Simulation summary

Experimentally, Pt (Fm-3m) has a density of 21.44 g/cm³ (293 K, X-ray). At the DFT (PBE) level, hexagonal close-packed platinum shows a unit cell dimension a of 2.759 Å, a cell length c of 4.772 Å, a density of 20.59 g/cm³ and a mean distance to the closest neighbouring atom of 2.759 Å.